Calculated properties

We ran HSE06 on threefold-coordinated Ge (three Ge neighbours) with added OH, close to the interface of HfO2 on Ge(001) (interface 2 (lower Ge(001) face in contact with HfO2), 0.6 Å into the Ge) (remark: one site in one model; the site was built around H, so may be tight; a lower structure may be missing; the passivant also bonds to other atoms; a nearby site is lower; a lower state of another sort isn't counted; its depth differs with its charge; not checked against measurements) and found that its binding energy (positive if bound) relative to a free OH radical, charge 0 before and after is 4.22 eV, its binding energy (positive if bound) relative to a free OH radical, Fermi level at the VBM of Ge is 4.19 eV, its OH binding energy vs. the free radical, positive when bound, EF at Ge mid-gap is 3.85 eV and its Eb relative to an isolated OH radical (positive if bound), EF at the conduction-band minimum of Ge is 3.52 eV.
We ran r2SCAN on a Ge dangling bond (backed by two Si and one Ge) with added OH near the interface of SiO2 on relaxed Si0.75Ge0.25(001) (0.9 Å from interface 1 on the Si0.75Ge0.25 side) (remark: one site in one model; a lower electronic state wasn't relaxed; the site was built around H, so may be tight; a lower structure may be missing; the passivant also bonds to other atoms; its rebonding leaves an atom further out short of a bond; not checked against measurements) and found that its binding energy (positive if bound) relative to a free OH radical, charge +1 before and after is 3.74 eV.
We ran HISS on a Ge dangling bond (backed by two Si and one Ge) with added OH near the interface of SiO2 on relaxed Si0.5Ge0.5(001) (0.9 Å from interface 1 on the Si0.5Ge0.5 side) (remark: one site in one model; the site was built around H, so may be tight; a lower structure may be missing; not checked against measurements) and found that its binding energy (positive if bound) relative to a free OH radical, charge 0 before and after is 3.93 eV, its binding energy (positive if bound) relative to a free OH radical, Fermi level at the VBM of Si0.5Ge0.5 is 3.93 eV, its passivation energy relative to a free OH radical (positive for binding), mid-gap Fermi level in Si0.5Ge0.5 is 3.93 eV and its binding energy of OH (positive for bound) referenced to the free OH radical, EF at the conduction-band minimum of Si0.5Ge0.5 is 3.34 eV.
We ran HISS on a Si dangling bond (backed by two Si and one O) with added OH near the interface of HfSiO4 on Si(001) (0.7 Å into the Si from interface 1, the upper (001) face of Si against HfSiO4) (remark: one site in one model; the site was built around H, so may be tight; a lower structure may be missing; not checked against measurements) and found that its binding energy (positive if bound) relative to a free OH radical, charge 0 before and after is 5.02 eV, its binding energy (positive if bound) relative to a free OH radical, Fermi level at the VBM of Si is 4.53 eV, its OH binding energy vs. the free radical, positive when bound, EF at Si mid-gap is 5.02 eV and its Eb relative to an isolated OH radical (positive if bound), EF at the conduction-band minimum of Si is 5.01 eV.